Calculated properties

Q: What does optB88-vdW give for TiWN2 in P-6m2?
A: The DOS within ~0.2 eV of E_F is 0.440 states/eV per atom and the mean Fermi speed is 5.258 10⁵ m/s.

Task: estimate the DFT (LDA) result for AuCuIn4 in P4/mmm (ε_biax = +1% in the (110) plane).
Answer: DOS within ~0.2 eV of E_F 0.326 states/eV per atom, energy difference ΔE with respect to the unstrained lattice 0.890 meV/atom and mean in-plane stress σ_∥ (positive = tensile) 1.042 GPa

Task: estimate the r2SCAN+rVV10 result for ordered Mg0.5Zn1.5Pd in P6/mmm.
Answer: DOS within ~0.2 eV of E_F 0.302 states/eV per atom

Q: What does DFT (r2SCAN) give for NbZr3C2N2 in Cmmm (on the lattice of HfZr3C2N2)?
A: The DOS within ~0.2 eV of E_F is 0.321 states/eV per atom.

Task: estimate the BLYP result for VPd2 in Cmcm (on the lattice of VCu2).
Answer: DOS within ~0.2 eV of E_F 0.877 states/eV per atom

Q: What does DFT (r2SCAN) give for Mn3Pt in P63/mmc (remark: doubtful: a missing or small moment may come from starting with too little spin, or none)?
A: The DOS within ~0.2 eV of E_F is 0.476 states/eV per atom.

Task: estimate the hybrid DFT (HSE06) result for HfPt5Al4 in P4/mmm.
Answer: DOS within ~0.2 eV of E_F 0.318 states/eV per atom

Q: What does DFT (r2SCAN) give for Sc4AgAl3 in Pmmm?
A: The DOS within ~0.2 eV of E_F is 0.631 states/eV per atom.